Computed values

| Compound | Symmetry | Case | Method | Remark | Result |
|---|---|---|---|---|---|
| amorphous phase of InGaZnO4 (270 K/ps quench) | - | Zn atom (bonded to 5 O; to 4 O without the defect; 3.52 Å from the defect) at an O vacancy (charge +2; the missing O was bonded to 1 In, 1 Ga and 1 Zn; nearest metals Zn at 1.7 Å, In at 2.1 Å, Ga at 2.9 Å, Zn at 3.2 Å and Zn at 3.5 Å) | HSE06 on r2SCAN geometries | such values missed their lab check; a learned potential made the glass; includes a lasting rearrangement of the glass | ⁶⁷Zn quadrupole coupling C_Q (eQV_zz/h) 21.5 MHz |
| the gas-phase reaction Ga(iPr)3 + H2O → Ga(iPr)2(OH) + C3H8 | - | - | transition-state theory on ωB97M-V//PBE0-D3(BJ) | not checked against measurements; the barrier from the reactants' complex may be much higher | decadic logarithm of the rate per molecule (s⁻¹) at T = 200 °C with 100 Pa of the co-reactant -2.3; decadic logarithm of the rate per molecule (s⁻¹) at T = 300 °C with 100 Pa of the co-reactant -1.5; decadic logarithm of the rate per molecule (s⁻¹) at T = 400 °C with 100 Pa of the co-reactant -0.9 |
| SrTiO3 (perovskite) with vacancy concentrations of 1/8 V_Ti and 2/8 V_O per formula unit | - | minimum-energy configuration among those sampled, fully optimized, P1 symmetry, a ≤ b ≤ c in pseudocubic notation | DFT (LDA) | the same calculation in r2SCAN+rVV10 missed its lab check; the cell is polar, so this may be a frozen ferroelectric's response; omits the quantum motion that keeps real SrTiO3 non-polar | soft TO mode frequency for E ∥ a 88 1/cm; wavenumber of the soft transverse optical phonon polarised along b 56 1/cm; soft-mode frequency ωs in the c direction 41 1/cm; fraction of the a-axis ionic permittivity due to the soft mode 0.41; b-axis soft-mode contribution normalized to the b-axis ionic dielectric constant 0.20; relative contribution of the soft mode to the lattice dielectric constant along c 0.23 |
| amorphous ternary oxide containing indium and zinc in a mole ratio of 1 to 3 | - | Zn atom (bonded to 5 O at 1.96 to 2.34 Å), no defects, quench #4 | r2SCAN with semicore states | such values missed their lab check; a learned potential made the glass | ⁶⁷Zn quadrupole coupling C_Q (eQV_zz/h) -14.4 MHz |
| amorphous ternary oxide containing gallium and zinc in a mole ratio of 1 to 1 | - | Zn atom (bonded to 5 O at 1.95 to 2.23 Å), no defects, quench #1 | HSE06 on r2SCAN geometries | such values missed their lab check; a learned potential made the glass | ⁶⁷Zn quadrupole coupling C_Q (eQV_zz/h) 13.7 MHz |
| gas-phase dissociative ionization e⁻ + SiH2=NH → SiH2⁺ + NH + 2 e⁻ | - | parent molecule: silanimine | ωB97M-V//ωB97X-D3(BJ) | not checked against measurements | minimum energy thermochemically required for the reaction at 0 K 13.61 eV |
| amorphous ternary oxide containing indium and gallium in a mole ratio of 2 to 1 | - | H atom (of a hydroxyl; nearest O at 0.994 and 1.78 Å; its O has Ga at 1.95 Å (which has 5 O), Ga at 2.03 Å (6 O), In at 2.32 Å (5 O)) at interstitial H (charge +1; as a hydroxyl; nearest metals Ga at 2.5 Å, Ga at 2.6 Å, Ga at 2.6 Å, In at 2.8 Å and In at 2.9 Å) | LAK on r2SCAN geometries | such values missed their lab check, which had only other elements; a learned potential made the glass | ²H quadrupole coupling constant C_Q 0.204 MHz; EFG asymmetry parameter η 0.04 |
| MoP | P-6m2 | free-standing 1.75 nm thick (0001) film, 11 atomic layers, both faces Mo-terminated, with 5.5 F atoms/nm² adsorbed in an ordered layer on the top face, 300 K, current along [1-100] | DFT-r2SCAN | not checked against measurements | ballistic Landauer conductance per width 13.2 G₀/nm; ballistic conductance normalised to cross-sectional area 0.586 ×10¹⁵ S/m²; ballistic G/A as a fraction of the bulk value 0.987; (σ/τ)/(σ/τ)_bulk at equal constant τ 0.599; ballistic conductance ratio G/G_clean (same crystallographic direction) 1.04 |
| diamond cubic Si | Fd-3m | interstitial Y, net spin 1 μB at charge +2 and 2 μB at charge +1 | HISS | the spin is unsure | offset ΔQ of the potential energy curve minima for charge states +2 and +1 0.88 amu^½ Å; maximum atomic displacement between charge states +2 and +1 0.06 Å |
| Nb(CH3)3Cl2 + SiH3 → Nb(CH3)3Cl + SiH3Cl (abstraction, gas phase) | - | - | PBE0-D3(BJ)//ωB97X-D3(BJ) | the same calculation in ωB97M-V missed its lab check on transition metals' reaction enthalpies | H(products) − H(reactants) at 298 K -75.0 kJ mol⁻¹ |
| first-order saddle point along the gas-phase abstraction path from BBr3 + CH3 to BBr2 + CH3Br | - | on the doublet surface | ωB97X-D3(BJ) | - | length of the B-Br bond being cleaved 1.97 Å; Mayer bond order (MBO) of the B–Br bond being broken 1.07; r(C–Br) for the bond being formed 2.02 Å; MBO of the forming C–Br bond 0.81 |
| [As(C6H4O2)(OH)4]− in water | - | octahedral, singlet, ligand bound by 2 phenolic O; ligand, in any protonation state: catecholate | ωB97M-V/SMD//B3LYP-D4 with 12 explicit outer waters | - | combined IAO charge of all outer-sphere H2O molecules -0.22 e |
| YOsB4 | Pbam | r2SCAN structure, axes c < a < b | r2SCAN with spin–orbit coupling + Boltzmann transport with a constant mean free path | not checked against measurements | transverse ordinary magnetoresistance Δρ/ρ0 (three-axis mean, B × mean free path = 100 T·nm) 2.4 %; transverse ordinary magnetoresistance Δρ/ρ0 (three-axis mean, B × mean free path = 1000 T·nm) 60 %; relative resistivity change from orbital motion in a longitudinal magnetic field, averaged over three axes at Bℓ = 100 T nm 0.49 %; relative resistivity change from orbital motion in a longitudinal magnetic field, averaged over three axes at Bℓ = 1000 T nm 8.5 % |
| clean (111) facet of Cu | - | reaction [C5HF6O2]* + Hf(NMe2)4 → NMe2* + [C5HF6O2]Hf(NMe2)3* (Hf(NMe2)4 = tetrakis(dimethylamido)hafnium) at a full inhibitor layer of hexafluoroacetylacetone (enol) (bound by Hhfac → C5HO2F6* + ½ H2; 2.7 per nm²), less one molecule per cell,, 1.48 nm² supercell | r2SCAN+rVV10 | not checked against measurements | reaction energy from the separated reactants to the adsorbed products -1.24 eV |
| fluorinated β-Ga2O3(010) with 11.6 F/nm² | - | ligand transfer F* + SiHCl(CH3)2 → Cl* + SiHF(CH3)2, which hands Cl to a top Ga atom (originally bonded to 3 F and 2 O), 1.37 nm² surface cell | rev-vdW-DF2//r2SCAN+rVV10 | r2SCAN+rVV10 missed its lab check on barriers; the surface is metastable, as it has a lower form | energy barrier from the adsorbed state 0.61 eV; transition state energy with respect to the separated reactants -0.28 eV; backward barrier from the adsorbed product state 0.08 eV |
| H atom elimination from CF3CH2CH3 upon gas-phase electron capture to leave the CF3CH2CH2⁻ anion | - | parent molecule: 1,1,1-trifluoropropane | PBE0-D3(BJ)//ωB97X-D3(BJ) | not checked against measurements | minimum energy thermochemically required for the reaction at 0 K 3.78 eV |
| (110)-oriented RhAl with Al(CH3CH(CH2)CH3)2Cl adsorbed on its Al/Rh-terminated surface | - | - | optB88-vdW//rev-vdW-DF2 | the same calculation in rev-vdW-DF2 missed its lab check on binding energies; an adsorbate has partly split | harmonic Gibbs free energy of adsorption at 10 Pa and 200 °C -0.76 eV; harmonic Gibbs free energy of adsorption at 10 Pa and 300 °C -0.46 eV; harmonic Gibbs free energy of adsorption at 10 Pa and 400 °C -0.16 eV |
| silicon carbide | P6_3mc, No. 186 | recoiling Si atom, 4H polytype, PKA on one of the inequivalent sites with 4 C nearest neighbors, 192-atom supercell at 0 K, recoil along [0.83 -1 0.17 -0.06], 51° from the direction to a bonded neighbor, impact parameter 0.6 Å with the C atom 3.6 Å ahead, single trajectory at a PKA energy of 51.4 eV | PBEsol on r2SCAN geometries | not checked against measurements | maximum potential energy along the trajectory relative to the perfect crystal 37.81 eV |
| copper–tantalum neutral-atom pair in isolation | - | most stable electronic state found, E = 0 for the dissociated atoms | scalar-relativistic ωB97M-V | not checked against measurements; lacks spin-orbit coupling, which matters here | interaction potential at an internuclear distance of 1.6 Å 7.904 eV; interaction potential at an internuclear distance of 1.8 Å 2.429 eV; interaction potential at an internuclear distance of 2 Å 0.005 eV; interaction potential at an internuclear distance of 2.2 Å -1.029 eV |
| decomposition of adsorbed Ti(HI)(NH) to adsorbed Ti(NH) and adsorbed HI on N/Ti-terminated TiN(100) | - | - | harmonic transition-state theory on RPBE//rev-vdW-DF2 | - | log10 of the forward rate constant in s⁻¹ at 200 °C 7.1; log10 of the forward rate constant in s⁻¹ at 300 °C 8.3; log10 of the forward rate constant in s⁻¹ at 400 °C 9.0; base-10 logarithm of the per-site reverse rate constant in s⁻¹ at 300 °C and unit coverages 13.0 |
| antipolar orthorhombic (Pbca) ZrO2 with Zn on 3.12% of the cation sites and compensating vacancies on 1.56% of the O sites | - | stress-free, one quasi-random Zr31ZnO63 cell | DFT (LDA) | not checked against measurements | shortest lattice parameter of the pseudocubic cell 4.983 Å; intermediate pseudocubic lattice constant 5.041 Å; longest pseudocubic lattice parameter 5.202 Å |
| reaction Ti(CH3CH(CH2)CH3)(N(CH3)2)2Cl* → Ti(CH3C(CH2)CH3)(N(CH3)2)2Cl* + H* on Al-terminated Al3Ti(110) | - | - | RPBE//rev-vdW-DF2 | this method puts whole depositions too far uphill | energy of reaction with all species adsorbed separately 0.62 eV |
| gold | Fm-3m, No. 225 | jump of one solute Rh atom into a neighboring Au vacancy, jump vector (0, 0.5, 0.5) in fractional coordinates, jump length 2.92 Å | DFT-PBEsol | not checked against measurements; may depend on the cell's size | activation barrier for the jump 1.37 eV |
| amorphous Al2O3 with 7.2 OH/nm² | - | reaction O-[C4H12NSi]* + MoO2Cl2 → O-MoOCl2(O[C4H12NSi])* at a full inhibitor layer of bis(dimethylamino)dimethylsilane (bound by SiMe2(NMe2)2 + H* → SiC4H12N* + C2H7N; 1.8 per nm²), supercell area 1.11 nm², p_gas = 10 Pa | transition-state theory on HSE06-D3(BJ)//r2SCAN+rVV10 | not checked against measurements; one patch of a glass that a learned potential made; the slab has a lower form; with estimated vibrations | log k (base 10, k in s⁻¹) for the surface reaction from the adsorbed state at 400 °C -4.6 |